When the (001) face of tungsten molybdenum silicide (W₂MoSi₆) in C222, orthorhombic (film thickness 19.8 Å) is calculated with r2SCAN+D3(BJ), the surface energy γ is 2.58 J m⁻².
We ran PET-MAD-S 1.6 (machine-learned potential) on the (010) surface of Y2Sc3N5 in Immm (7.0 Å film) and found that its surface energy γ is 1.26 J m⁻².
We ran BLYP on the (11-20) surface of Li2NbBiO6 in R-3 (10.4 Å film) (remark: doubtful: it includes the strain energy of another functional's geometry) and found that its surface energy γ is 0.71 J m⁻².
We ran PBEsol on the (010) face of C₂SiW in Pmn2₁, orthorhombic (film thickness 6.6 Å) and found that its surface energy γ is 3.05 J m⁻².
When the (010) face of SrGa₂Al₂ intermetallic in Imm2, orthorhombic (film thickness 6.7 Å) is calculated with PBEsol, the surface energy γ is 0.88 J m⁻².
When the (010) face of aluminum hydride (AlH₃) in Pnnm, orthorhombic (film thickness 3.7 Å) is calculated with PBEsol, the surface energy γ is 0.50 J m⁻².
We ran SevenNet-l3i5 (machine-learned potential) on the (100) face of rutile O₂Ti (film thickness 6.9 Å) and found that its surface energy γ is 0.74 J m⁻². Experiment gives O2Ti (rutile, P42/mnm) a mean surface energy of 2.2 J/m² (anhydrous surface).
We ran LDA (VWN) on the (110) surface of antifluorite Li2S in Fm-3m (10.1 Å film) (remark: doubtful: it includes the strain energy of another functional's geometry) and found that its surface energy γ is 0.64 J m⁻².
When the (110) face of zinc-blende ClCu (film thickness 9.4 Å) is calculated with LDA (remark: doubtful: it includes the strain energy of another functional's geometry), the surface energy γ is 0.16 J m⁻².
When the (11-20) surface of AgTlSe2 in R3m (4.3 Å film) is calculated with PET-OMat-S (machine-learned potential), the surface energy γ is 0.14 J m⁻².
We ran PBEsol on the (001) face of palladium nickel germanide (PdNiGe) in P4/nmm, tetragonal (film thickness 18.9 Å) (remark: doubtful: it includes the strain energy of another functional's geometry) and found that its surface energy γ is 1.27 J m⁻².
When the (110) face of chalcopyrite MgN₂Si (film thickness 6.5 Å) is calculated with PBEsol, the surface energy γ is 2.21 J m⁻².
When the (010) face of yttrium indium copper oxide (YIn₂Cu₃O₆) in C2/m, monoclinic (film thickness 5.1 Å) is calculated with MACE-MPA-0 (machine-learned potential), the surface energy γ is 0.83 J m⁻².
We ran WC on the (0001) face of Pt₂Ni intermetallic in P3̄m1, trigonal (film thickness 19.4 Å) (remark: doubtful: it includes the strain energy of another functional's geometry) and found that its surface energy γ is 1.58 J m⁻².
We ran optB88-vdW on the (112̄0) face of lead tin telluride (PbSnTe₃) in R3m, rhombohedral (film thickness 6.5 Å) (remark: doubtful: it includes the strain energy of another functional's geometry) and found that its surface energy γ is 0.42 J m⁻².
We ran LDA on the (112̄0) face of Al₂CTe in R3m, rhombohedral (film thickness 5.4 Å) (remark: doubtful: it includes the strain energy of another functional's geometry) and found that its surface energy γ is 0.96 J m⁻².